Computed values

compound	symmetry	case	method	remark	result
ScPd7As2	I4/mmm	neutral As vacancy, 30-atom cell	N12	-	density of states within about 0.4 eV of the Fermi level 0.362 states/eV per atom
LaTa6Sn6	P6/mmm	neutral Sn-site vacancy (site 1 of 3), 26-atom cell	r2SCAN meta-GGA	-	density of states within about 0.4 eV of the Fermi level 0.521 states/eV per atom
HfZr5P6	C2/m	Ta on the Zr site (site 3 of 3), 1 in 15	r2SCAN meta-GGA	-	density of states within about 0.4 eV of the Fermi level 0.496 states/eV per atom
WCo2Ni	P4/mmm	Pd on the Ni site, 1 in 8	r2SCAN meta-GGA	doubtful: the average over energy may be far from the value at the Fermi level itself, and can even change the other way	density of states within about 0.4 eV of the Fermi level 0.818 states/eV per atom
Hf4SnC2Bi	P-6m2	neutral Bi on the Hf site (site 1 of 2), 32-atom cell	HISS	-	density of states within about 0.4 eV of the Fermi level 0.320 states/eV per atom
Rh4Sn3Sb	Pm	neutral Sn interstitial, 32-atom cell	r2SCAN meta-GGA	doubtful: a label or description may not fit the structure that was computed	density of states within about 0.4 eV of the Fermi level 0.391 states/eV per atom
AuSn3	C2	neutral Sn-site vacancy (14-fold site), 32-atom cell	HSE06 hybrid DFT	-	density of states within about 0.4 eV of the Fermi level 0.371 states/eV per atom
Mg14YSc	P4/mmm	neutral Y on the Sc site, 64-atom cell	HISS	-	density of states within about 0.4 eV of the Fermi level 0.401 states/eV per atom
Ti3NiAg2Al15	Cm	-	r2SCAN meta-GGA	-	density of states within about 0.4 eV of the Fermi level 0.453 states/eV per atom; energy of mixing from TiNiAl5 and TiAgAl5 in the R3m structure 12.83 meV/atom
Sc2Ir	Fd-3m	Co on the Ir site, 1 in 8	HSE06 hybrid DFT	-	density of states within about 0.4 eV of the Fermi level 0.659 states/eV per atom
Ca2Ag	P-62m	-	DFT-LDA	-	density of states within about 0.4 eV of the Fermi level 0.746 states/eV per atom
ZrNi4Cu	F-43m	neutral Cu on the Zr site, 24-atom cell	HISS	-	density of states within about 0.4 eV of the Fermi level 0.493 states/eV per atom